First-principles data

## sinoite (disilicon dinitride oxide), Ce_Si defect, Δμi = 0 for all elements, relative to the elemental phases
hybrid DFT (HSE06) results
remark: a hybrid suits this metal reservoir poorly; not checked against measurements
E_form (EF at midgap): 1.74 eV
ground-state defect charge for EF − EV = Eg/2: 0.00 e
defect formation energy of the +1 charge state for EF at the valence band edge: 1.29 eV
defect formation energy of the 0 charge state for EF at the valence band edge: 1.74 eV
defect formation energy of the -1 charge state for EF at the valence band edge: 5.15 eV
defect formation energy of the -3 charge state for EF at the valence band edge: 17.33 eV

## α-aluminum fluoride, B_Al defect, Δμi = 0 for all elements, relative to the elemental phases
r2SCAN with HSE06 band edges results
remark: not checked against measurements
E_form (EF at midgap): 6.59 eV
ground-state defect charge for EF − EV = Eg/2: 0.00 e

## 2H-tungsten disulfide (P6_3/mmc, hexagonal), Cr_i defect, Δμi = 0 for all elements, relative to the elemental phases
r2SCAN+rVV10 with HSE06 band edges results
remark: a lower state may be missing; not checked against measurements
E_form (EF at midgap): 1.62 eV
ground-state defect charge for EF − EV = Eg/2: 1 e

## bixbyite yttrium oxide, Al_Y defect, 8a site, 6-fold coordinated by O, average neighbour distance 2.28 Å, with elemental reservoirs
hybrid DFT (HSE06) results
remark: a hybrid suits this metal reservoir poorly; not checked against measurements
E_form (EF at midgap): 3.30 eV
ground-state defect charge for EF − EV = Eg/2: 0.00 e
defect formation energy of the +4 charge state for EF at the valence band edge: 0.83 eV
defect formation energy of the +3 charge state for EF at the valence band edge: 1.17 eV
defect formation energy of the +2 charge state for EF at the valence band edge: 1.52 eV
defect formation energy of the 0 charge state for EF at the valence band edge: 3.30 eV

## zinc-blende CdS (F-43m), interstitial Ta, with the pure elements as reservoirs
r2SCAN with HSE06 band edges results
remark: a lower state may be missing; an unsure finite-size correction; not checked against measurements
E_form (EF at midgap): 2.45 eV
ground-state defect charge for EF − EV = Eg/2: 3 e

## rutile magnesium fluoride, In_Mg defect, Δμi = 0 for all elements, relative to the elemental phases
rev-vdW-DF2 with HSE06 band edges results
remark: not checked against measurements
E_form (EF at midgap): 4.34 eV
ground-state defect charge for EF − EV = Eg/2: 1 e

## Ge4Se3S (P-1), interstitial B, an ordered alloy, with the pure elements as reservoirs
r2SCAN+rVV10 with HSE06 band edges results
remark: a lower state may be missing; not checked against measurements
E_form (EF at midgap): 2.06 eV
ground-state defect charge for EF − EV = Eg/2: 1 e

## HfZrO4 (P-1), interstitial Cu, an ordered alloy, with the pure elements as reservoirs
hybrid DFT (HSE06) results
remark: a lower state may be missing; not checked against measurements
E_form (EF at midgap): 2.22 eV
ground-state defect charge for EF − EV = Eg/2: 1 e
defect formation energy of the +3 charge state for EF at the valence band edge: -3.66 eV
defect formation energy of the +2 charge state for EF at the valence band edge: -2.94 eV
defect formation energy of the +1 charge state for EF at the valence band edge: -0.51 eV
defect formation energy of the -1 charge state for EF at the valence band edge: 8.97 eV

## zinc-blende boron arsenide, H_As defect, Δμi = 0 for all elements, relative to the elemental phases
rev-vdW-DF2 with HSE06 band edges results
remark: a lower state may be missing; not checked against measurements
E_form (EF at midgap): 4.29 eV
ground-state defect charge for EF − EV = Eg/2: 0.00 e

## 2H-tungsten diselenide, Ru_i defect, Δμi = 0 for all elements, relative to the elemental phases
rev-vdW-DF2 with HSE06 band edges results
remark: a lower state may be missing; not checked against measurements
E_form (EF at midgap): 3.97 eV
ground-state defect charge for EF − EV = Eg/2: 0.00 e

## CdI2-type hafnium disulfide, Ta_i defect, Δμi = 0 for all elements, relative to the elemental phases
rev-vdW-DF2 with HSE06 band edges results
remark: a lower state may be missing; not checked against measurements
E_form (EF at midgap): -0.61 eV
ground-state defect charge for EF − EV = Eg/2: 3 e

## 3R-molybdenum disulfide, Ti_i defect, Δμi = 0 for all elements, relative to the elemental phases
r2SCAN+rVV10 with HSE06 band edges results
remark: a lower state may be missing; not checked against measurements
E_form (EF at midgap): -0.02 eV
ground-state defect charge for EF − EV = Eg/2: 2 e

## yttrium aluminum garnet (YAG), As_O defect, Δμi = 0 for all elements, relative to the elemental phases
r2SCAN with HSE06 band edges results
remark: not checked against measurements
E_form (EF at midgap): 9.60 eV
ground-state defect charge for EF − EV = Eg/2: 1 e

## α-gallium oxide (R-3c, rhombohedral), As_O defect, Δμi = 0 for all elements, relative to the elemental phases
r2SCAN with HSE06 band edges results
remark: an unsure finite-size correction; not checked against measurements
E_form (EF at midgap): 6.11 eV
ground-state defect charge for EF − EV = Eg/2: 5 e

## α-GeTe (R3m), Sr on Ge's site, with the pure elements as reservoirs
rev-vdW-DF2 with HSE06 band edges results
remark: not checked against measurements
E_form (EF at midgap): -2.49 eV
ground-state defect charge for EF − EV = Eg/2: 0.00 e

## cubic dysprosium oxide, Li_i defect, Δμi = 0 for all elements, relative to the elemental phases
r2SCAN with HSE06 band edges results
remark: a lower state may be missing; the guest's 4f shell is frozen; not checked against measurements
E_form (EF at midgap): -0.97 eV
ground-state defect charge for EF − EV = Eg/2: 1 e

## InAl7N8 (Cm), Si on In's site, an ordered alloy, with the pure elements as reservoirs
r2SCAN with HSE06 band edges results
remark: not checked against measurements
E_form (EF at midgap): -3.63 eV
ground-state defect charge for EF − EV = Eg/2: 1 e

## alpha-TeO2 (P41212), Cr on Te's site, with the pure elements as reservoirs
rev-vdW-DF2 with HSE06 band edges results
remark: not checked against measurements
E_form (EF at midgap): -1.30 eV
ground-state defect charge for EF − EV = Eg/2: 0.00 e

## FeSi-type ruthenium monosilicide (P2_13, cubic), Co_i defect, Δμi = 0 for all elements, relative to the elemental phases
rev-vdW-DF2 with HSE06 band edges results
remark: an unsure finite-size correction; a lower state may be missing; not checked against measurements
E_form (EF at midgap): 3.19 eV
ground-state defect charge for EF − EV = Eg/2: 0.00 e

## 3C-silicon carbide (F-43m, cubic), Ca_Si defect, Δμi = 0 for all elements, relative to the elemental phases
r2SCAN with HSE06 band edges results
remark: not converged with the cell's size; not checked against measurements
E_form (EF at midgap): 6.13 eV
ground-state defect charge for EF − EV = Eg/2: 0.00 e

## gamma-indium monoselenide, O_Se defect, 3a site, 3-fold coordinated by In, average neighbour distance 2.65 Å, with elemental reservoirs
hybrid DFT (HSE06) results
remark: not checked against measurements
E_form (EF at midgap): -0.75 eV
ground-state defect charge for EF − EV = Eg/2: 0.00 e
defect formation energy of the 0 charge state for EF at the valence band edge: -0.75 eV

## ZrSiO4 (zirconium silicate) (I4_1/amd, tetragonal), Sn_Zr defect, Δμi = 0 for all elements, relative to the elemental phases
rev-vdW-DF2 with HSE06 band edges results
remark: not checked against measurements
E_form (EF at midgap): 6.51 eV
ground-state defect charge for EF − EV = Eg/2: 0.00 e

## germanium-I, H_i defect, Δμi = 0 for all elements, relative to the elemental phases
r2SCAN with HSE06 band edges results
remark: an unsure finite-size correction; not checked against measurements
E_form (EF at midgap): 1.51 eV
ground-state defect charge for EF − EV = Eg/2: 1 e

## B4C (boron carbide) (Cm, monoclinic), F_i defect, Δμi = 0 for all elements, relative to the elemental phases
rev-vdW-DF2 with HSE06 band edges results
remark: a lower state may be missing; not checked against measurements
E_form (EF at midgap): 0.47 eV
ground-state defect charge for EF − EV = Eg/2: 1 e

## Si2CN4 (silicon carbodiimide nitride) (Aea2, orthorhombic), Sb_Si defect, Δμi = 0 for all elements, relative to the elemental phases
r2SCAN with HSE06 band edges results
remark: not converged with the cell's size; not checked against measurements
E_form (EF at midgap): 4.84 eV
ground-state defect charge for EF − EV = Eg/2: -1 e

## As2Se3 (C2/m), interstitial Cl, with the pure elements as reservoirs
hybrid DFT (HSE06) results
remark: a lower state may be missing; not converged with the cell's size; not checked against measurements
E_form (EF at midgap): 1.22 eV
ground-state defect charge for EF − EV = Eg/2: 1 e
defect formation energy of the +1 charge state for EF at the valence band edge: 0.71 eV
defect formation energy of the -1 charge state for EF at the valence band edge: 1.95 eV

## scandium aluminum nitride (ScAl7N8) (Cm, monoclinic), Cl_i defect, ordered compound, μi set to the pure elements
rev-vdW-DF2 with HSE06 band edges results
remark: a lower state may be missing; not converged with the cell's size; not checked against measurements
E_form (EF at midgap): 5.46 eV
ground-state defect charge for EF − EV = Eg/2: 0.00 e

## CuAu-ordered GaAlAs2, Zn_Ga defect, ordered compound, μi set to the pure elements
r2SCAN with HSE06 band edges results
remark: not checked against measurements
E_form (EF at midgap): 0.34 eV
ground-state defect charge for EF − EV = Eg/2: -1 e

## zinc-blende aluminum arsenide (F-43m, cubic), Cu_i defect, Δμi = 0 for all elements, relative to the elemental phases
hybrid DFT (HSE06) results
remark: a lower state may be missing; not checked against measurements
E_form (EF at midgap): 1.07 eV
ground-state defect charge for EF − EV = Eg/2: 1 e
defect formation energy of the +1 charge state for EF at the valence band edge: 0.02 eV

## ZrO2 (zirconia) (Pca2_1, orthorhombic), Rh_Zr defect, Δμi = 0 for all elements, relative to the elemental phases
hybrid DFT (HSE06) results
remark: a hybrid suits this metal reservoir poorly; not checked against measurements
E_form (EF at midgap): 8.90 eV
ground-state defect charge for EF − EV = Eg/2: -1 e
defect formation energy of the +2 charge state for EF at the valence band edge: 8.12 eV
defect formation energy of the +1 charge state for EF at the valence band edge: 8.57 eV
defect formation energy of the 0 charge state for EF at the valence band edge: 9.76 eV
defect formation energy of the -1 charge state for EF at the valence band edge: 11.67 eV

## wurtzite aluminum nitride, Sb_Al defect, Δμi = 0 for all elements, relative to the elemental phases
hybrid DFT (HSE06) results
remark: not checked against measurements
E_form (EF at midgap): 6.52 eV
ground-state defect charge for EF − EV = Eg/2: 2 e
defect formation energy of the +2 charge state for EF at the valence band edge: 0.92 eV
defect formation energy of the 0 charge state for EF at the valence band edge: 7.36 eV
defect formation energy of the -1 charge state for EF at the valence band edge: 12.12 eV
defect formation energy of the -2 charge state for EF at the valence band edge: 16.92 eV

## cubic strontium titanate (Pm-3m, cubic), Cu_Ti defect, Δμi = 0 for all elements, relative to the elemental phases
rev-vdW-DF2 with HSE06 band edges results
remark: not checked against measurements
E_form (EF at midgap): 8.90 eV
ground-state defect charge for EF − EV = Eg/2: -1 e